Calculated properties

At the LDA level, MnPd3 (Pm-3m, cubic) (fixed MnNi3 cell) shows a net spin moment of 0.93 Bohr magnetons per atom.
At the AM05 level, ZrVP (P-62m, hexagonal) (fixed ZrMoP cell) shows a net spin moment of 0.24 Bohr magnetons per atom.
At the HSE06 level, Sc2HfMn (P4/mmm, tetragonal) shows a net spin moment of 1.11 Bohr magnetons per atom.
According to r2SCAN, MnAu2 (I4/mmm, tetragonal) has a net spin moment of 1.39 Bohr magnetons per atom. In experiments on it, the saturation moment per atom is 1.16 μB (tetragonal, in a saturating field, field-induced ferromagnetic state, extrapolated to infinite field and 0 K, magnetization).
According to HSE06, WPt2Co (Cmmm) has a net spin moment of 0.60 Bohr magnetons per atom.
At the HSE06 level, RhNi7 (Fm-3m, cubic) shows a net spin moment of 0.95 Bohr magnetons per atom.
According to r2SCAN, CsAg2CeCl6 (R3, rhombohedral) (fixed CsNa2CeCl6 cell) has a net spin moment of 0.10 Bohr magnetons per atom.
At the PBEsol level, TaRhNiMn (I-4m2, tetragonal) shows a net spin moment of 0.00 Bohr magnetons per atom.
At the LDA+U level, CoNiTe2O2 (P4mm) shows a net spin moment of 0.62 Bohr magnetons per atom.
At the HSE06 level, NbVCl6 (I4/mmm, tetragonal) (remark: not the ground state) shows a net spin moment of 0.00 Bohr magnetons per atom.
According to PBEsol, perovskite GdScO3 (uniaxial strain ∥ [100]: +3%, transverse dimensions constant) has a net spin moment of 1.40 Bohr magnetons per atom.
According to PBEsol, Co2NiZnN (P4/mmm, tetragonal) has a net spin moment of 0.25 Bohr magnetons per atom.